Simulation summary

* La2Pd3Ge (space group #166): HSE06 hybrid DFT calculated band gap Eg 0.00 eV
* MgScPdCu (space group F-43m): DFT-LDA electronic DOS in a window of about ±0.2 eV centered on the Fermi energy 0.623 states/eV per atom, average vF 5.736 10⁵ m/s
* CuAl2Se4 (space group I-42m): HSE06 hybrid DFT (remark: doubtful: it includes the strain energy of another functional's geometry) heat of formation -0.72 eV atom⁻¹
* Ta4TeSe7 (space group P3m1): r2SCAN meta-GGA calculated band gap Eg 0.00 eV
* NbVW2 (space group Fm-3m): rev-vdW-DF2 volume per atom 15.6 A^3/atom
* CsCaH2F (space group #123): HSE06 hybrid DFT calculated band gap Eg 4.21 eV
* PdCu4Bi (space group F-43m), on the lattice of PdCu4Sb: PET-OMAD-S (machine-learned potential) lowest Γ-point phonon frequency excluding acoustic modes (imaginary reported as negative) 61.13 cm⁻¹
* Sc2HfSnC (space group #123): OFR2 heat of formation -0.77 eV atom⁻¹
* Ti3CuN2 (space group P63/mmc): HSE06 hybrid DFT heat of formation -1.24 eV atom⁻¹
* BaMg2SeS2 (space group #71), +3% uniaxial strain along [001]: optB88-vdW calculated minimum direct band gap 1.761 eV
* BaZnOTe (space group #156): r2SCAN+rVV10 volume per atom 25.2 A^3/atom
* CaHfN2 (space group #141): DFT-LDA (remark: doubtful: it includes the strain energy of another functional's geometry) heat of formation -1.82 eV atom⁻¹
* K2MgGeS4 (space group #121): MACE-MPA-0 (machine-learned potential) volume per atom 24.9 A^3/atom
* Cs2H2S (space group #139): PET-OMAD-S (machine-learned potential) lowest Γ-point phonon frequency excluding acoustic modes (imaginary reported as negative) -244.7 cm⁻¹
* Na2PtI2Br4 (space group #2): DFT-LDA directionally averaged hole effective mass (harmonic mean) 0.677 m_0, mixing enthalpy with respect to R-3 Na2PtI6 and R-3 Na2PtBr6 5.979 meV atom⁻¹, max. Γ phonon freq. (computed cell) 233.4 cm⁻¹
* MgSi5 (space group #187): mBEEF volume per atom 14.8 A^3/atom